Simulation summary

1. Ir3Zn(1 0 0) surface (Imm2, #44), film thickness 5.4 Å: r²SCAN (remark: doubtful: it includes the strain energy of another functional's geometry) γ_surf 2.61 J m⁻²
2. Nowotny–Juza LiZnAs(1 1 0) surface, film thickness 12.5 Å: rev-vdW-DF2 (remark: doubtful: it includes the strain energy of another functional's geometry) γ_surf 0.65 J m⁻²
3. Ta3Mo (Fm-3m), (110) surface, 9.2 Å film: vdW-DF3-opt2 (remark: doubtful: it includes the strain energy of another functional's geometry) γ_surf 2.72 J m⁻²
4. Al2GeS(1 1 0) surface (I-42d, #122), film thickness 9.9 Å: PBEsol γ_surf 0.70 J m⁻²
5. Be2Y2SiO7 (P-421m), (100) surface, 10.9 Å film: optB86b-vdW (remark: doubtful: it includes the strain energy of another functional's geometry) γ_surf 1.55 J m⁻²
6. Rh2NiGe (Fm-3m), (110) surface, 6.2 Å film: r²SCAN γ_surf 1.59 J m⁻²
7. Ca2AuN (Cmcm), (110) surface, 10.3 Å film: r2SCAN+D4 (remark: doubtful: it includes the strain energy of another functional's geometry) γ_surf 1.19 J m⁻²
8. LiCaSn(11-20) surface (P-6m2, #187), film thickness 7.3 Å: WC (remark: doubtful: it includes the strain energy of another functional's geometry) γ_surf 0.89 J m⁻²
9. CuIn3(0 1 0) surface (P2_1/m, #11), film thickness 11.8 Å: BEEF-vdW (remark: doubtful: it includes the strain energy of another functional's geometry) γ_surf 0.48 J m⁻²
10. RbIrTe2(11-20) surface (R-3m, #166), film thickness 10.3 Å: PET-OMAD-S (machine-learned potential) γ_surf 0.62 J m⁻²
11. TiIn2(0 1 0) surface (Cmmm, #65), film thickness 13.1 Å: PBEsol γ_surf 1.12 J m⁻²
12. PdGeBi (C2/m), (100) surface, 17.5 Å film: r²SCAN γ_surf 0.51 J m⁻²
13. Fe3Ni4Ga(1 0 0) surface (I4/mmm, #139), film thickness 5.3 Å: PBEsol γ_surf 2.45 J m⁻²
14. ScRh2Si2(1 0 0) surface (I4/mmm, #139), film thickness 5.9 Å: LDA γ_surf 2.43 J m⁻²
15. TiTaMo2 (P4mm), (110) surface, 4.4 Å film: HSE06 (remark: doubtful: it includes the strain energy of another functional's geometry) γ_surf 2.71 J m⁻²
16. La2YScO6(0 1 0) surface (P2_1/c, #14), film thickness 8.9 Å: SevenNet-0 (machine-learned potential) γ_surf 0.93 J m⁻²